DFT results

Compound	Space group	Case	Method	Remark	Result
Ru2Si	Pnma	Si excess of 0.2 at.%	PBEsol + transition-state theory with r²SCAN vibrations	the same calculation in r2SCAN missed its lab check on diffusion in compounds; a lower path may exist	E_a(Si, ∥ c, 300 °C) for net transport, non-tracer 2.67 eV; lg D of Si parallel to c at 100 °C, mass-transport diffusivity rather than tracer diffusivity, D in cm² s⁻¹ -40.9; lg D of Si parallel to c at 300 °C, mass-transport diffusivity rather than tracer diffusivity, D in cm² s⁻¹ -28.2; lg D of Si parallel to c at 400 °C, mass-transport diffusivity rather than tracer diffusivity, D in cm² s⁻¹ -24.8
YSi	Cmcm	stoichiometric composition	RPBE + transition-state theory with r²SCAN vibrations	the same calculation in r2SCAN missed its lab check on diffusion in compounds; a lower path may exist	local Arrhenius slope at 300 °C, as an activation energy, of the net-transport (not tracer) diffusivity of Si in the b direction 4.14 eV; log₁₀ of the b-axis Si diffusivity for net mass transport (not the tracer diffusivity) in cm²/s at 100 °C -55.2; log₁₀ of the b-axis Si diffusivity for net mass transport (not the tracer diffusivity) in cm²/s at 300 °C -35.7; log₁₀ of the b-axis Si diffusivity for net mass transport (not the tracer diffusivity) in cm²/s at 400 °C -30.3
ZrSi	Cmcm	stoichiometric crystal	r²SCAN + transition-state theory with r²SCAN vibrations	this method missed its lab check on diffusion in compounds; a lower path may exist	local Arrhenius slope at 300 °C, as an activation energy, of the net-transport (not tracer) diffusivity of Si in the b direction 6.78 eV; log₁₀ of the b-axis Si diffusivity for net mass transport (not the tracer diffusivity) in cm²/s at 100 °C -90.4; log₁₀ of the b-axis Si diffusivity for net mass transport (not the tracer diffusivity) in cm²/s at 300 °C -58.5; log₁₀ of the b-axis Si diffusivity for net mass transport (not the tracer diffusivity) in cm²/s at 400 °C -49.7; frequency factor D_0 of the silicon net-transport diffusivity (not the tracer value), b-axis direction 10 cm²/s; b-axis diffusion activation volume of Si for net transport, not tracer diffusion 2.05 atomic volumes
TiSi2	Cmcm	stoichiometric crystal	RPBE + transition-state theory with r²SCAN vibrations	the same calculation in r2SCAN missed its lab check on diffusion in compounds; leaves out a mechanism that could be faster; a lower path may exist	local Arrhenius slope at 300 °C, as an activation energy, of the net-transport (not tracer) diffusivity of Si in the b direction 2.43 eV; log₁₀ of the b-axis Si diffusivity for net mass transport (not the tracer diffusivity) in cm²/s at 100 °C -33.3; log₁₀ of the b-axis Si diffusivity for net mass transport (not the tracer diffusivity) in cm²/s at 300 °C -21.9; log₁₀ of the b-axis Si diffusivity for net mass transport (not the tracer diffusivity) in cm²/s at 400 °C -18.7
Hf2Si	I4/mcm	0.2 at.% excess Si	PBEsol + transition-state theory with r²SCAN vibrations	the same calculation in r2SCAN missed its lab check on diffusion in compounds; a lower path may exist	E_a(Si, ∥ c, 300 °C) for net transport, non-tracer 3.21 eV; lg D of Si parallel to c at 100 °C, mass-transport diffusivity rather than tracer diffusivity, D in cm² s⁻¹ -45.9; lg D of Si parallel to c at 300 °C, mass-transport diffusivity rather than tracer diffusivity, D in cm² s⁻¹ -30.8; lg D of Si parallel to c at 400 °C, mass-transport diffusivity rather than tracer diffusivity, D in cm² s⁻¹ -26.6
CoSi	P213	Si excess of 0.2 at.%	RPBE + transition-state theory with r²SCAN vibrations	the same calculation in r2SCAN missed its lab check on diffusion in compounds; a lower path may exist	activation energy for net-transport (not tracer) diffusion of Si at 300 °C 3.60 eV
Mo5Si3	I4/mcm	Si excess of 0.2 at.%	RPBE + transition-state theory with r²SCAN vibrations	the same calculation in r2SCAN missed its lab check on diffusion in compounds; a lower path may exist	E_a(Si, ∥ c, 300 °C) for net transport, non-tracer 3.16 eV; lg D of Si parallel to c at 100 °C, mass-transport diffusivity rather than tracer diffusivity, D in cm² s⁻¹ -41.6; lg D of Si parallel to c at 300 °C, mass-transport diffusivity rather than tracer diffusivity, D in cm² s⁻¹ -26.7; lg D of Si parallel to c at 400 °C, mass-transport diffusivity rather than tracer diffusivity, D in cm² s⁻¹ -22.6
Pd2Si	P-62m	Si excess of 0.2 at.%	RPBE + transition-state theory with r²SCAN vibrations	the same calculation in r2SCAN missed its lab check on diffusion in compounds; the crystal distorts easily, so it may depend on the cell; a lower path may exist	E_a(Si, ∥ c, 300 °C) for net transport, non-tracer 0.00 eV
HfSi2	Cmcm	stoichiometric composition	PBEsol + transition-state theory with r²SCAN vibrations	the same calculation in r2SCAN missed its lab check on diffusion in compounds; a lower path may exist	activation energy for net-transport (not tracer) diffusion of Si along the a axis at 300 °C 2.13 eV; base-10 logarithm of the net-transport diffusion coefficient of silicon along [100], as distinct from its tracer value, in cm²/s at 100 °C -30.3; base-10 logarithm of the net-transport diffusion coefficient of silicon along [100], as distinct from its tracer value, in cm²/s at 300 °C -20.3; base-10 logarithm of the net-transport diffusion coefficient of silicon along [100], as distinct from its tracer value, in cm²/s at 400 °C -17.5
Mo3Si	Pm-3n	0.2 at.% excess Si	r²SCAN + transition-state theory with r²SCAN vibrations	this method missed its lab check on diffusion in compounds; a lower path may exist	activation energy for net-transport (not tracer) diffusion of Si at 300 °C 3.04 eV; log10 D_Si (cm²/s) at 100 °C, net transport, not tracer -45.9; log10 D_Si (cm²/s) at 300 °C, net transport, not tracer -31.6; log10 D_Si (cm²/s) at 400 °C, net transport, not tracer -27.6; pre-exponential factor of the net-transport (not tracer) diffusion coefficient of Si 1e-05 cm²/s; V_a of D_Si (net-transport diffusivity, not tracer) 0.77 atomic volumes
RhSi	Pnma	stoichiometric composition	PBEsol + transition-state theory with r²SCAN vibrations	the same calculation in r2SCAN missed its lab check on diffusion in compounds; a lower path may exist	activation energy for net-transport (not tracer) diffusion of Si along the a axis at 300 °C 3.97 eV; base-10 logarithm of the net-transport diffusion coefficient of silicon along [100], as distinct from its tracer value, in cm²/s at 100 °C -54.2; base-10 logarithm of the net-transport diffusion coefficient of silicon along [100], as distinct from its tracer value, in cm²/s at 300 °C -35.5; base-10 logarithm of the net-transport diffusion coefficient of silicon along [100], as distinct from its tracer value, in cm²/s at 400 °C -30.3
Zr2Si	I4/mcm	Si excess of 0.2 at.%	RPBE + transition-state theory with r²SCAN vibrations	the same calculation in r2SCAN missed its lab check on diffusion in compounds; a lower path may exist	E_a(Si, ∥ c, 300 °C) for net transport, non-tracer 2.59 eV; lg D of Si parallel to c at 100 °C, mass-transport diffusivity rather than tracer diffusivity, D in cm² s⁻¹ -37.6; lg D of Si parallel to c at 300 °C, mass-transport diffusivity rather than tracer diffusivity, D in cm² s⁻¹ -25.3; lg D of Si parallel to c at 400 °C, mass-transport diffusivity rather than tracer diffusivity, D in cm² s⁻¹ -21.9